compound	case	functional	remark	result
OH adsorbed on α-cristobalite SiO2(101) with 2.4 OSiMe3 and 2.4 OH per nm²	not dissociated, surface concentration 0.61E14 cm-2	r2SCAN+rVV10	one of several forms of this termination; at best metastable, as a reacted form is lower in r2SCAN+rVV10	shortest hydrogen bond (O-H···O, from the surface's H to the acceptor) 1.76 Å; largest change in O-H bond length on adsorption 0.010 Å
B in place of one Si atom in the top plane of the Ni/Si-terminated NiSi(111) surface	axes b < a < c	RPBE on rescaled rev-vdW-DF2 geometries	the same calculation in rev-vdW-DF2 missed its lab check on pure metals	substitution energy (B taken from gaseous BH3 minus 3/2 H2, Si returned to solid Si) -0.04 eV; segregation energy (from the like site 4.9 Å deep, negative if this site is favored) -0.55 eV
the gas-phase dissociative electron attachment e⁻ + AsF → As⁻ + F	-	r2SCAN-D4//ωB97X-D3(BJ)	not checked against measurements	thermochemical threshold energy at 0 K 3.44 eV
gaseous HfF	name: hafnium monofluoride	binary-encounter-Bethe (BEB) theory on Hartree-Fock orbitals with an ωB97M-V threshold	not checked against measurements; its ionization threshold is unsure; Hartree-Fock's electronic state may differ from DFT's	total electron-impact ionization cross section at 8 eV 0.276 Å²; total electron-impact ionization cross section at 10 eV 1.36 Å²; total electron-impact ionization cross section at 12 eV 2.30 Å²; total electron-impact ionization cross section at 15 eV 3.35 Å²; total electron-impact ionization cross section at 20 eV 4.54 Å²; total electron-impact ionization cross section at 30 eV 5.85 Å²